Calculated properties

According to PBEsol on HSE06 geometries, an O vacancy (charge 0; 2.3 Å into the amorphous SiO2 from the SiO2/Hf0.5Zr0.5O2 interface nearest the channel's lower face; nearest its centre are Si at 1.3 Å, Si at 1.6 Å and O at 2.3 Å) in a stack of Hf0.5Zr0.5O2 on Si(001) with an interfacial SiO2 layer (remark: atoms' shifts narrowly missed their lab check; one small model of the interface; includes a wider rearrangement of the stack) has a change in initial-state Si 2p binding energy caused by the defect at one atom 1.3 Å from its centre of -0.64 eV, a change in initial-state Si 2p binding energy caused by the defect at one atom 1.6 Å from its centre of -0.44 eV, a defect-induced initial-state O 1s binding-energy shift for one atom 2.3 Å from the defect center (lower-valued of 2 site types at that distance) of -0.30 eV, a defect-induced initial-state O 1s binding-energy shift for one atom 2.3 Å from the defect center (higher-valued of 2 site types at that distance) of -0.01 eV, a change in initial-state O 1s binding energy caused by the defect at one atom 2.4 Å from its centre of 0.08 eV and a change in initial-state O 1s binding energy caused by the defect at one atom 2.7 Å from its centre of 0.00 eV.
According to PBEsol on HSE06 geometries, a Si dangling bond (backed by two Si and one O) (charge -1; 0.3 Å into the Si from the interface; nearest its centre are Si at 0.0 Å, O at 1.8 Å and Si at 2.4 Å) in a stack of HfSiO4 film on the Si(001) substrate (remark: atoms' shifts narrowly missed their lab check; one small model of the interface) has a defect-induced initial-state Si 2p binding-energy shift for one atom 3.7 Å from the defect center (lower-valued of 2 site types at that distance) of -0.31 eV, a defect-induced initial-state Si 2p binding-energy shift for one atom 3.7 Å from the defect center (higher-valued of 2 site types at that distance) of -0.13 eV, a change in initial-state O 1s binding energy caused by the defect at one atom 3.8 Å from its centre of -0.17 eV, a change in initial-state Si 2p binding energy caused by the defect at one atom 3.8 Å from its centre of -0.26 eV, a change in initial-state O 1s binding energy caused by the defect at one atom 3.9 Å from its centre of -0.17 eV and a defect-induced initial-state Si 2p binding-energy shift averaged over 2 atoms 3.9 Å from the defect center of -0.23 eV.
According to PBEsol on HSE06 geometries, a Si dangling bond (backed by three Si) (charge 0; spin moment 1 μB; 0.8 Å into the Si from the interface; nearest its centre are Si at 0.0 Å, Si at 2.3 Å and Si at 2.3 Å) in a stack of SiO2 on Si(001) (remark: atoms' shifts narrowly missed their lab check; one small model of the interface) has a change in initial-state Si 2p binding energy caused by the defect at one atom 3.6 Å from its centre of 0.04 eV, a change in initial-state O 1s binding energy caused by the defect at one atom 3.7 Å from its centre of 0.01 eV, a change in initial-state O 1s binding energy caused by the defect at one atom 3.8 Å from its centre of -0.02 eV, a change in initial-state Si 2p binding energy caused by the defect at one atom 3.8 Å from its centre of 0.02 eV, a defect-induced initial-state Si 2p binding-energy shift averaged over 2 atoms 3.9 Å from the defect center of -0.01 eV and a change in initial-state O 1s binding energy caused by the defect at one atom 3.9 Å from its centre of 0.00 eV.
At the PBEsol on HSE06 geometries level, interstitial H (charge +1; at the interface at the C face (000-1) of 4H-SiC; nearest its centre are H at 0.0 Å, N at 1.0 Å and O at 2.0 Å) in a stack of nitrided SiO2 on the polar faces of 4H-SiC (remark: atoms' shifts narrowly missed their lab check; one small model of the interface) shows a change in initial-state Si 2p binding energy caused by the defect at one atom 2.5 Å from its centre of 0.87 eV, a change in initial-state O 1s binding energy caused by the defect at one atom 2.6 Å from its centre of 0.58 eV, a change in initial-state O 1s binding energy caused by the defect at one atom 2.8 Å from its centre of 0.60 eV, a change in initial-state Si 2p binding energy caused by the defect at one atom 2.9 Å from its centre of 0.61 eV, a change in initial-state C 1s binding energy caused by the defect at one atom 3.0 Å from its centre of 0.51 eV and a change in initial-state C 1s binding energy caused by the defect at one atom 3.1 Å from its centre of 0.61 eV.
According to PBEsol on HSE06 geometries, a Si vacancy (charge 0; 2.0 Å into the Si0.75Ge0.25 from the interface; nearest its centre are Si at 0.8 Å, Si at 2.2 Å and Si at 2.3 Å) in a stack of SiO2 on Si0.75Ge0.25(001) strained to Si (remark: atoms' shifts narrowly missed their lab check; one small model of the interface; the alloy is an ordered stand-in; atoms move off their sites) has a change in initial-state Si 2p binding energy caused by the defect at one atom 0.8 Å from its centre of -0.35 eV, a change in initial-state Si 2p binding energy caused by the defect at one atom 2.2 Å from its centre of 0.35 eV, a defect-induced initial-state Si 2p binding-energy shift for one atom 2.3 Å from the defect center (lower-valued of 2 site types at that distance) of -0.03 eV, a defect-induced initial-state Si 2p binding-energy shift for one atom 2.3 Å from the defect center (higher-valued of 2 site types at that distance) of 0.26 eV, a defect-induced initial-state O 1s binding-energy shift for one atom 3.0 Å from the defect center (lower-valued of 2 site types at that distance) of -0.10 eV and a defect-induced initial-state O 1s binding-energy shift for one atom 3.0 Å from the defect center (higher-valued of 2 site types at that distance) of -0.03 eV.